Computed values

* tetragonal CuAl2 (copper dialuminide) [I4/mcm], free-standing [001] NW (diameter 1.35 nm), 48 atoms/cell, cell formula Al32Cu16, 300 K, I ∥ wire axis: r2SCAN (remark: not checked against measurements; partly reconstructed from the ideal cut) ballistic conductance (Fermi level shifted by -0.2 eV) 6.13 G₀, ballistic conductance (Fermi level shifted by -0.1 eV) 7.88 G₀, ballistic conductance (Fermi level shifted by +0.1 eV) 7.02 G₀, ballistic conductance (Fermi level shifted by +0.2 eV) 7.61 G₀
* cubic IrAl [Pm-3m], free-standing [111] NW (diameter 0.96 nm), 28 atoms/cell, cell formula Al14Ir14, 300 K, I ∥ wire axis: PBEsol on rescaled r2SCAN geometries (remark: not checked against measurements; functionals differ widely on its moments; the k-mesh may miscount a channel; very sensitive to the Fermi level) ballistic conductance 4.09 G₀, ballistic conductance per cross-sectional area 0.439 ×10¹⁵ S/m², ratio to the bulk's ballistic conductance per area 1.35, ratio to the bulk's conductivity (at the same constant relaxation time) 0.518
* hexagonal Os (osmium) [P63/mmc], free-standing [2-1-10] NW (diameter 0.96 nm), temperature 300 K, axial current flow, 14 atoms in the 1D unit cell: r2SCAN (remark: not checked against measurements; magnetic here, unlike the bulk, perhaps spuriously; functionals differ widely on its moments; another spin state competes) ballistic conductance 14.8 G₀, ballistic conductance per cross-sectional area 1.59 ×10¹⁵ S/m², ratio to the bulk's ballistic conductance per area 1.36, ratio to the bulk's conductivity (at the same constant relaxation time) 0.838, share of the ballistic conductance in the majority spin channel 51 %
* cubic CoSi (cobalt monosilicide) [P213], free-standing [100] NW (diameter 1.21 nm), 48 atoms/cell, cell formula Co24Si24, 300 K, I ∥ wire axis: r2SCAN (remark: not checked against measurements; magnetic here, unlike the bulk, perhaps spuriously; functionals differ widely on its moments; the k-mesh may miscount a channel) ballistic conductance (Fermi level shifted by -0.2 eV) 2.74 G₀, ballistic conductance (Fermi level shifted by -0.1 eV) 1.71 G₀, ballistic conductance (Fermi level shifted by +0.1 eV) 1.99 G₀, ballistic conductance (Fermi level shifted by +0.2 eV) 2.48 G₀
* hexagonal NbSi2 (niobium disilicide) [P6222], free-standing [0001] NW (diameter 0.65 nm), 15 atoms/cell, cell formula Nb5Si10, 300 K, I ∥ wire axis: PBEsol + non-self-consistent spin-orbit coupling on rescaled r2SCAN geometries (remark: not checked against measurements; partly reconstructed from the ideal cut) ballistic conductance (Fermi level shifted by -0.2 eV) 2.65 G₀, ballistic conductance (Fermi level shifted by -0.1 eV) 2.89 G₀, ballistic conductance (Fermi level shifted by +0.1 eV) 3.00 G₀, ballistic conductance (Fermi level shifted by +0.2 eV) 2.11 G₀
* tetragonal TiAl (titanium monoaluminide) [P4/mmm], free-standing [001] NW (diameter 0.78 nm), indices of the four-atom cell, 12 atoms per repeat, as Al6Ti6, 300 K, current along the wire: RPBE on rescaled r2SCAN geometries (remark: not checked against measurements; very sensitive to the Fermi level) ballistic conductance 1.92 G₀, ballistic conductance per cross-sectional area 0.307 ×10¹⁵ S/m², ratio to the bulk's ballistic conductance per area 0.429, ratio to the bulk's conductivity (at the same constant relaxation time) 0.234, share of the ballistic conductance in the better-conducting spin channel 50 %
* cubic Al3Sc (scandium trialuminide) [Pm-3m], free-standing [110] NW (diameter 0.55 nm), 8 atoms/cell, cell formula Al6Sc2, 300 K, I ∥ wire axis: r2SCAN (remark: not checked against measurements; another spin state competes) ballistic conductance 3.38 G₀, ballistic conductance per cross-sectional area 1.11 ×10¹⁵ S/m², ratio to the bulk's ballistic conductance per area 1.94, ratio to the bulk's conductivity (at the same constant relaxation time) 1.58
* cubic Al (aluminium) [Fm-3m], free-standing [110] NW (diameter 1.98 nm), temperature 300 K, axial current flow, 55 atoms in the 1D unit cell: PBEsol on rescaled r2SCAN geometries (remark: not checked against measurements) ballistic conductance (Fermi level shifted by -0.2 eV) 33.4 G₀, ballistic conductance (Fermi level shifted by -0.1 eV) 37.9 G₀, ballistic conductance (Fermi level shifted by +0.1 eV) 37.3 G₀, ballistic conductance (Fermi level shifted by +0.2 eV) 41.3 G₀
* RuSi [Pm-3m], free-standing 0.48 nm diameter [110] nanowire, 6 atoms per repeat, as Ru3Si3, 300 K, current along the wire: PBEsol on rescaled r2SCAN geometries (remark: not checked against measurements) ballistic conductance (Fermi level shifted by -0.2 eV) 2.91 G₀, ballistic conductance (Fermi level shifted by -0.1 eV) 1.57 G₀, ballistic conductance (Fermi level shifted by +0.1 eV) 1.06 G₀, ballistic conductance (Fermi level shifted by +0.2 eV) 1.30 G₀
* cubic Rh (metallic rhodium) [Fm-3m], free-standing [110] NW (diameter 0.81 nm), temperature 300 K, axial current flow, 10 atoms in the 1D unit cell: r2SCAN (remark: not checked against measurements; magnetic here, unlike the bulk, perhaps spuriously; functionals differ widely on its moments; a lower magnetic state may have been missed) ballistic conductance 9.70 G₀, ballistic conductance per cross-sectional area 1.47 ×10¹⁵ S/m², ratio to the bulk's ballistic conductance per area 0.635, ratio to the bulk's conductivity (at the same constant relaxation time) 0.491, share of the ballistic conductance in the majority spin channel 46 %
* Mo [Im-3m], free-standing 0.44 nm diameter [100] nanowire, 3 atoms per repeat, 300 K, current along the wire: PBEsol on rescaled r2SCAN geometries (remark: not checked against measurements; partly reconstructed from the ideal cut) ballistic conductance (Fermi level shifted by -0.2 eV) 1.21 G₀, ballistic conductance (Fermi level shifted by -0.1 eV) 1.72 G₀, ballistic conductance (Fermi level shifted by +0.1 eV) 1.62 G₀, ballistic conductance (Fermi level shifted by +0.2 eV) 1.93 G₀
* cubic RhSi (rhodium monosilicide) [P213], free-standing [100] NW (diameter 0.84 nm), 20 atoms/cell, cell formula Rh10Si10, 300 K, I ∥ wire axis: PBEsol on rescaled r2SCAN geometries (remark: not checked against measurements) ballistic conductance 2.46 G₀, ballistic conductance per cross-sectional area 0.349 ×10¹⁵ S/m², ratio to the bulk's ballistic conductance per area 3.55, ratio to the bulk's conductivity (at the same constant relaxation time) 2.57
* cubic Ir (iridium) [Fm-3m], free-standing [111] NW (diameter 0.81 nm), temperature 300 K, axial current flow, 24 atoms in the 1D unit cell: PBEsol + non-self-consistent spin-orbit coupling on rescaled r2SCAN geometries (remark: not checked against measurements; functionals differ widely on its moments; the k-mesh may miscount a channel) ballistic conductance (Fermi level shifted by -0.2 eV) 2.60 G₀, ballistic conductance (Fermi level shifted by -0.1 eV) 2.56 G₀, ballistic conductance (Fermi level shifted by +0.1 eV) 2.20 G₀, ballistic conductance (Fermi level shifted by +0.2 eV) 2.72 G₀
* cubic ZrN (zirconium mononitride) [Fm-3m], free-standing [110] NW (diameter 0.81 nm), 14 atoms/cell, cell formula Zr7N7, 300 K, I ∥ wire axis: RPBE on rescaled r2SCAN geometries (remark: not checked against measurements) ballistic conductance 2.69 G₀, ballistic conductance per cross-sectional area 0.396 ×10¹⁵ S/m², ratio to the bulk's ballistic conductance per area 0.355, ratio to the bulk's conductivity (at the same constant relaxation time) 0.141, share of the ballistic conductance in the majority spin channel 63 %
* cubic RhAl (rhodium aluminide) [Pm-3m], free-standing [111] NW (diameter 0.57 nm), 10 atoms/cell, cell formula Al5Rh5, 300 K, I ∥ wire axis: PBEsol on rescaled r2SCAN geometries (remark: not checked against measurements) ballistic conductance (Fermi level shifted by -0.2 eV) 1.96 G₀, ballistic conductance (Fermi level shifted by -0.1 eV) 1.85 G₀, ballistic conductance (Fermi level shifted by +0.1 eV) 2.74 G₀, ballistic conductance (Fermi level shifted by +0.2 eV) 2.79 G₀
* cubic Pt (platinum) [Fm-3m], free-standing [110] NW (diameter 0.64 nm), temperature 300 K, axial current flow, 6 atoms in the 1D unit cell: RPBE on rescaled PBEsol geometries (remark: not checked against measurements) ballistic conductance 6.30 G₀, ballistic conductance per cross-sectional area 1.44 ×10¹⁵ S/m², ratio to the bulk's ballistic conductance per area 0.718, ratio to the bulk's conductivity (at the same constant relaxation time) 0.659, share of the ballistic conductance in the majority spin channel 48 %
* hexagonal WC (tungsten monocarbide) [P-6m2], free-standing [0001] NW (diameter 0.87 nm), 16 atoms/cell, cell formula W8C8, 300 K, I ∥ wire axis: RPBE on rescaled r2SCAN geometries (remark: not checked against measurements) ballistic conductance 6.35 G₀, ballistic conductance per cross-sectional area 0.824 ×10¹⁵ S/m², ratio to the bulk's ballistic conductance per area 3.60, ratio to the bulk's conductivity (at the same constant relaxation time) 2.63, share of the ballistic conductance in the majority spin channel 48 %
* cubic CoSi2 (cobalt disilicide) [Fm-3m], free-standing [110] NW (diameter 0.87 nm), 18 atoms/cell, cell formula Co6Si12, 300 K, I ∥ wire axis: RPBE on rescaled r2SCAN geometries (remark: not checked against measurements) ballistic conductance 5.09 G₀, ballistic conductance per cross-sectional area 0.641 ×10¹⁵ S/m², ratio to the bulk's ballistic conductance per area 0.819, ratio to the bulk's conductivity (at the same constant relaxation time) 0.526
* cubic Ag (elemental silver) [Fm-3m], free-standing [111] NW (diameter 0.77 nm), temperature 300 K, axial current flow, 19 atoms in the 1D unit cell: RPBE on rescaled r2SCAN geometries (remark: not checked against measurements) ballistic conductance (Fermi level shifted by -0.2 eV) 5.30 G₀, ballistic conductance (Fermi level shifted by -0.1 eV) 5.92 G₀, ballistic conductance (Fermi level shifted by +0.1 eV) 4.12 G₀, ballistic conductance (Fermi level shifted by +0.2 eV) 3.99 G₀
* NiSi2 [Fm-3m], free-standing 1.21 nm diameter [100] nanowire, 48 atoms per repeat, as Ni16Si32, 300 K, current along the wire: RPBE on rescaled r2SCAN geometries (remark: not checked against measurements) ballistic conductance (Fermi level shifted by -0.2 eV) 9.12 G₀, ballistic conductance (Fermi level shifted by -0.1 eV) 11.4 G₀, ballistic conductance (Fermi level shifted by +0.1 eV) 4.26 G₀, ballistic conductance (Fermi level shifted by +0.2 eV) 4.18 G₀
* tetragonal WSi2 (tungsten silicide) [I4/mmm], free-standing [100] NW (diameter 0.46 nm), 4 atoms/cell, cell formula W2Si2, 300 K, I ∥ wire axis: PBEsol + non-self-consistent spin-orbit coupling on rescaled r2SCAN geometries (remark: not checked against measurements; the relaxation wasn't fully converged; functionals differ widely on its moments; run without spin, though it may be magnetic) ballistic conductance 3.98 G₀, ballistic conductance per cross-sectional area 1.85 ×10¹⁵ S/m², ratio to the bulk's ballistic conductance per area 14.1, ratio to the bulk's conductivity (at the same constant relaxation time) 14.0
* tetragonal NbAs (niobium monoarsenide) [I41md], free-standing [110] NW (diameter 0.43 nm), 4 atoms/cell, cell formula Nb2As2, 300 K, I ∥ wire axis: RPBE on rescaled r2SCAN geometries (remark: not checked against measurements) ballistic conductance 1.58 G₀, ballistic conductance per cross-sectional area 0.834 ×10¹⁵ S/m², ratio to the bulk's ballistic conductance per area 13.8, ratio to the bulk's conductivity (at the same constant relaxation time) 25.5, share of the ballistic conductance in the majority spin channel 63 %
* RuAl [Pm-3m], free-standing 1.33 nm diameter [111] nanowire, 54 atoms per repeat, as Al27Ru27, 300 K, current along the wire: PBEsol on rescaled r2SCAN geometries (remark: not checked against measurements; functionals differ widely on its moments; the k-mesh may miscount a channel) ballistic conductance (Fermi level shifted by -0.2 eV) 10.1 G₀, ballistic conductance (Fermi level shifted by -0.1 eV) 10.5 G₀, ballistic conductance (Fermi level shifted by +0.1 eV) 11.2 G₀, ballistic conductance (Fermi level shifted by +0.2 eV) 8.53 G₀
* cubic NiAl (nickel monoaluminide) [Pm-3m], free-standing [110] NW (diameter 1.46 nm), 58 atoms/cell, cell formula Al29Ni29, 300 K, I ∥ wire axis: RPBE on rescaled r2SCAN geometries (remark: not checked against measurements; a slightly lower magnetic state may exist) ballistic conductance 13.7 G₀, ballistic conductance per cross-sectional area 0.608 ×10¹⁵ S/m², ratio to the bulk's ballistic conductance per area 0.609, ratio to the bulk's conductivity (at the same constant relaxation time) 0.347
* TiSi [Pnma], free-standing 0.85 nm diameter [010] nanowire, 14 atoms per repeat, as Ti7Si7, 300 K, current along the wire: PBEsol on rescaled r2SCAN geometries (remark: not checked against measurements) ballistic conductance (Fermi level shifted by -0.2 eV) 3.30 G₀, ballistic conductance (Fermi level shifted by -0.1 eV) 3.23 G₀, ballistic conductance (Fermi level shifted by +0.1 eV) 3.88 G₀, ballistic conductance (Fermi level shifted by +0.2 eV) 2.21 G₀
* TaAs [I41md], free-standing 1.28 nm diameter [110] nanowire, 36 atoms per repeat, as Ta18As18, 300 K, current along the wire: RPBE on rescaled r2SCAN geometries (remark: not checked against measurements; partly reconstructed from the ideal cut; the k-mesh may miscount a channel) ballistic conductance 4.12 G₀, ballistic conductance per cross-sectional area 0.244 ×10¹⁵ S/m², ratio to the bulk's ballistic conductance per area 5.60, ratio to the bulk's conductivity (at the same constant relaxation time) 2.14
* hexagonal MoP (molybdenum monophosphide) [P-6m2], free-standing [2-1-10] NW (diameter 1.21 nm), 26 atoms/cell, cell formula Mo13P13, 300 K, I ∥ wire axis: RPBE on rescaled r2SCAN geometries (remark: not checked against measurements; functionals differ widely on its moments; the k-mesh may miscount a channel) ballistic conductance (Fermi level shifted by -0.2 eV) 7.07 G₀, ballistic conductance (Fermi level shifted by -0.1 eV) 7.37 G₀, ballistic conductance (Fermi level shifted by +0.1 eV) 6.67 G₀, ballistic conductance (Fermi level shifted by +0.2 eV) 6.33 G₀
* cubic Cu (copper) [Fm-3m], free-standing [110] NW (diameter 0.63 nm), temperature 300 K, axial current flow, 7 atoms in the 1D unit cell: r2SCAN (remark: not checked against measurements) ballistic conductance (Fermi level shifted by -0.2 eV) 4.99 G₀, ballistic conductance (Fermi level shifted by -0.1 eV) 5.55 G₀, ballistic conductance (Fermi level shifted by +0.1 eV) 6.00 G₀, ballistic conductance (Fermi level shifted by +0.2 eV) 5.96 G₀
* MoSi2 [I4/mmm], free-standing 1.02 nm diameter [001] nanowire, 48 atoms per repeat, as Mo16Si32, 300 K, current along the wire: PBEsol + non-self-consistent spin-orbit coupling on rescaled r2SCAN geometries (remark: not checked against measurements; the k-mesh may miscount a channel) ballistic conductance (Fermi level shifted by -0.2 eV) 7.58 G₀, ballistic conductance (Fermi level shifted by -0.1 eV) 6.01 G₀, ballistic conductance (Fermi level shifted by +0.1 eV) 3.63 G₀, ballistic conductance (Fermi level shifted by +0.2 eV) 4.08 G₀
* hexagonal Ru (ruthenium metal) [P63/mmc], free-standing [2-1-10] NW (diameter 1.51 nm), temperature 300 K, axial current flow, 36 atoms in the 1D unit cell: PBEsol on rescaled r2SCAN geometries (remark: not checked against measurements; functionals differ widely on its moments; its moments gain little, and may vanish with more k-points; the k-mesh may miscount a channel) ballistic conductance 33.2 G₀, ballistic conductance per cross-sectional area 1.45 ×10¹⁵ S/m², ratio to the bulk's ballistic conductance per area 0.983, ratio to the bulk's conductivity (at the same constant relaxation time) 0.649
* cubic CoAl (cobalt monoaluminide) [Pm-3m], free-standing [111] NW (diameter 0.42 nm), 6 atoms/cell, cell formula Al3Co3, 300 K, I ∥ wire axis: r2SCAN on rescaled PBEsol geometries (remark: not checked against measurements) ballistic conductance (Fermi level shifted by -0.2 eV) 3.00 G₀, ballistic conductance (Fermi level shifted by -0.1 eV) 3.48 G₀, ballistic conductance (Fermi level shifted by +0.1 eV) 3.50 G₀, ballistic conductance (Fermi level shifted by +0.2 eV) 3.58 G₀
* cubic Nb (niobium metal) [Im-3m], free-standing [110] NW (diameter 1.09 nm), temperature 300 K, axial current flow, 24 atoms in the 1D unit cell: PBEsol + non-self-consistent spin-orbit coupling on rescaled r2SCAN geometries (remark: not checked against measurements; functionals differ widely on its moments; the k-mesh may miscount a channel) ballistic conductance (Fermi level shifted by -0.2 eV) 9.68 G₀, ballistic conductance (Fermi level shifted by -0.1 eV) 11.1 G₀, ballistic conductance (Fermi level shifted by +0.1 eV) 9.78 G₀, ballistic conductance (Fermi level shifted by +0.2 eV) 9.66 G₀